{"compound": "monoclinic UTlO3F", "space_group": "P21/m, No. 11", "method": "r²SCAN + SOC", "r2SCAN band gap with spin-orbit coupling [eV]": 1.70}
{"compound": "monoclinic IrCoV2Ge2", "space_group": "Pm, No. 6", "method": "r²SCAN + SOC", "r2SCAN band gap with spin-orbit coupling [eV]": 0.58}
{"compound": "triclinic Sr2P2TeO9", "space_group": "P-1, No. 2", "method": "r²SCAN + SOC", "r2SCAN band gap with spin-orbit coupling [eV]": 4.07}
{"compound": "monoclinic NaAuS2O8", "space_group": "P21/c, No. 14", "method": "r²SCAN + SOC", "r2SCAN band gap with spin-orbit coupling [eV]": 2.29}
{"compound": "Li4Al3Ge3O12Cl", "space_group": "P-43n", "method": "r²SCAN + SOC", "r2SCAN band gap with spin-orbit coupling [eV]": 4.96}
{"compound": "monoclinic Sc2RaF8", "space_group": "C2/m, No. 12", "method": "r²SCAN + SOC", "r2SCAN band gap with spin-orbit coupling [eV]": 6.09}
{"compound": "monoclinic PdCl3", "space_group": "C2/c, No. 15", "method": "r²SCAN + SOC", "r2SCAN band gap with spin-orbit coupling [eV]": 0.73}
{"compound": "Cs2RbF3", "space_group": "Immm", "method": "r²SCAN + SOC", "r2SCAN band gap with spin-orbit coupling [eV]": 6.11}
{"compound": "SrSe3", "space_group": "P-421m", "method": "r²SCAN + SOC", "r2SCAN band gap with spin-orbit coupling [eV]": 1.37}
{"compound": "cubic NaRb7Si8", "space_group": "Pa-3, No. 205", "method": "r²SCAN + SOC", "r2SCAN band gap with spin-orbit coupling [eV]": 2.07}
{"compound": "monoclinic La5Si2BO13", "space_group": "Pm, No. 6", "method": "r²SCAN + SOC", "r2SCAN band gap with spin-orbit coupling [eV]": 4.88}
{"compound": "orthorhombic ZnCs2Se2", "space_group": "Ibam, No. 72", "method": "r²SCAN + SOC", "r2SCAN band gap with spin-orbit coupling [eV]": 2.80}
{"compound": "Cs3Hg2F7", "space_group": "I4/mmm", "method": "r²SCAN + SOC", "r2SCAN band gap with spin-orbit coupling [eV]": 1.78}
{"compound": "Cs3Ca2CdCl9", "space_group": "P-3m1", "method": "r²SCAN + SOC", "r2SCAN band gap with spin-orbit coupling [eV]": 5.15}
{"compound": "monoclinic CePbNa2Se4", "space_group": "P2/m, No. 10", "method": "r²SCAN + SOC", "r2SCAN band gap with spin-orbit coupling [eV]": 0.28}
{"compound": "triclinic Tl2B4O7", "space_group": "P-1, No. 2", "method": "r²SCAN + SOC", "r2SCAN band gap with spin-orbit coupling [eV]": 3.41}